Q: What does r2SCAN+D4 give for GeH4 (P2_12_12_1)?
A: The highest vibration at Γ, without the longitudinal shift is 2190 cm⁻¹.

Q: What does r2SCAN+rVV10 give for LaCO (C2/m)?
A: The highest vibration at Γ, without the longitudinal shift is 1919 cm⁻¹, the scattering efficiency of the strongest Raman line between 120 and 400 cm⁻¹ is 198.3 10⁻⁹ per cm and steradian, the share of the strongest Raman line between 120 and 400 cm⁻¹ in the spectrum's area is 13 % and the scattering efficiency of all the Raman lines between 120 and 400 cm⁻¹, longitudinal ones aside is 904.3 10⁻⁹ per cm and steradian.

Q: What does r2SCAN+rVV10 give for Mg2Zr5O12 (P-1)?
A: The highest vibration at Γ, without the longitudinal shift is 752 cm⁻¹, the strongest Raman line between 700 and 1400 cm⁻¹ is 752 cm⁻¹, the scattering efficiency of the strongest Raman line between 700 and 1400 cm⁻¹ is 9.8 10⁻⁹ per cm and steradian, the share of the strongest Raman line between 700 and 1400 cm⁻¹ in the spectrum's area is 2 % and the scattering efficiency of all the Raman lines between 700 and 1400 cm⁻¹, longitudinal ones aside is 15.9 10⁻⁹ per cm and steradian.

Q: What does DFT (r2SCAN) give for Ba3(BO3)As (P6_3/mmc)?
A: The highest vibration at Γ, without the longitudinal shift is 1200 cm⁻¹, the strongest Raman line between 120 and 400 cm⁻¹ is 128 cm⁻¹, the scattering efficiency of the strongest Raman line between 120 and 400 cm⁻¹ is 353.8 10⁻⁹ per cm and steradian, the share of the strongest Raman line between 120 and 400 cm⁻¹ in the spectrum's area is 79 % and the scattering efficiency of all the Raman lines between 120 and 400 cm⁻¹, longitudinal ones aside is 359.9 10⁻⁹ per cm and steradian.

Task: estimate the r2SCAN+U result for Sr2CrO3Cl (P4/nmm).
Answer: highest vibration at Γ, without the longitudinal shift 668 cm⁻¹, share of the strongest infrared line in the strength of all 33 %, strength of the strongest infrared line 1476 km/mol per formula unit and strength per volume of all the infrared lines 41.37 km/mol per Å³

Q: What does DFT (r2SCAN) give for CaCu2Si2 (I4/mmm)?
A: The highest vibration at Γ, without the longitudinal shift is 405 cm⁻¹, the lowest optical vibration is 110 cm⁻¹ and the frequency of Ca in step with its own copies is 190 cm⁻¹.

Task: estimate the DFT (r2SCAN) result for ScPtP (Pnma).
Answer: highest vibration at Γ, without the longitudinal shift 383 cm⁻¹, lowest optical vibration 54 cm⁻¹ and root-mean-square frequency of the vibrations 223.4 cm⁻¹

Q: What does r2SCAN+U give for Ni2V2O7 (P21/c)?
A: The highest vibration at Γ, without the longitudinal shift is 972 cm⁻¹.